DFT results

crystal, system, theory, remark, r(Si···Cl) of the scissile bond in the transition structure [angstrom], "ν_imag of the transition state (magnitude, slab frozen) [cm-1]", net atomic Bader charges summed over the adsorbate in the transition state [e], ΔE_ZPE‡ for the forward reaction [eV]
the reaction SiHCl3* → SiHCl2* + Cl* on Si-terminated tetragonal MoSi2(112) precovered with 8.1 CO per nm², 1.24 nm² cell, rev-vdW-DF2, "the layer has a lower arrangement that the search missed; the barrier may be too high, as the path starts above the reactants' lowest state; the surface itself rearranges; counts from the reactant's rearranged layer; the top may be too high, as its layer is in a higher form than the reactant's; may include a further rebuilding of the surface; a lower path, on which other bonds change too, may exist", 2.33, 114, -0.17, -0.03
the reaction SiClCH3* → SiCH3* + Cl* on Ni/Si-terminated NiSi(010) (axes b < a < c), -, rev-vdW-DF2, "the surface itself rearranges; the barrier may be too low, as DFT didn't follow the whole path", 3.03, 53, -0.04, -0.02